| formula | space group | case | functional | remark | highest Γ-point phonon frequency [1/cm] |
|---|---|---|---|---|---|
| WZn₂Ga | P4/mmm, tetragonal | - | PET-OMat-S (machine-learned potential) | without LO-TO splitting | 218 |
| TaMo₃ | P4/mmm, tetragonal | - | PET-OMAD-S (machine-learned potential) | without LO-TO splitting | 246 |
| strontium zirconium trioxide (SrZrO₃) | R3c, rhombohedral | - | rigid-ion Morse (force field) | without LO-TO splitting | 939 |
| YWN₃ | P2₁/m, monoclinic | - | r2SCAN meta-GGA | without LO-TO splitting | 962 |
| ZrPdNiGe | F-43m | - | HSEsol | without LO-TO splitting | 198 |
| RuPtO₄ | Cmmm, orthorhombic | under an applied pressure of 2 GPa | SevenNet-0 (machine-learned potential) | without LO-TO splitting | 660 |
| BaFe₂C₂ | I4/mmm, tetragonal | (001) plane strained biaxially by +1.5% | MACE-MPA-0 (machine-learned potential) | without LO-TO splitting | 552 |
| SeO2 | P42/mbc | - | SevenNet-0+D3(BJ) (machine-learned potential) | without LO-TO splitting | 869 |
| CuH₂N | P-42₁m, tetragonal | - | DFT-LDA | doubtful: it relaxed to a cell whose proportions differ from the given one's by over 8%; without LO-TO splitting | 3052 |
| Pb₂ZrNbO₆ | R3m, rhombohedral | - | SevenNet-l3i5 (machine-learned potential) | without LO-TO splitting | 699 |
| LuWO4 | P2/c | +1.6% biaxial strain in the (010) plane | r2SCAN meta-GGA | without LO-TO splitting | 821 |
| MgZrTeO6 | P312 | - | DFT (PBEsol) | without LO-TO splitting | 652 |
| ordered PbSe₀.₂₅Te₀.₇₅ | Cmmm, orthorhombic | - | r2SCAN meta-GGA | without LO-TO splitting | 115 |
| Sc2AlN3 | I4/mmm | at 3 GPa | GAM | without LO-TO splitting | 695 |
| distrontium stannate (Sr₂SnO₄) | Cmce, orthorhombic | (100) plane strained biaxially by -1% | rigid-ion Morse (force field) | doubtful; without LO-TO splitting | 768 |
| chalcopyrite lithium indium ditelluride | - | - | r2SCAN meta-GGA | without LO-TO splitting | 316 |